Calculations on the reaction HCOOH* → HCO* + OH* on Ru(0001) precovered with 2.9 tmm per nm² (1.02 nm² cell, tmm: trimethylenemethane) with RPBE//rev-vdW-DF2 yield an ETS(covered) − ETS(clean), both relative to the gas phase of 0.91 eV.
Calculations on the reaction CH3CH2OH* → CH3CHOH* + H* on Rh(111) precovered with 1.9 (MeCp) per nm² (1.57 nm² cell) with rev-vdW-DF2 (remark: this method missed its lab check on clean surfaces' barriers; it binds differently on the clean surface; the clean surface's cell may differ in width) yield an ETS(covered) − ETS(clean), both relative to the gas phase of 0.11 eV.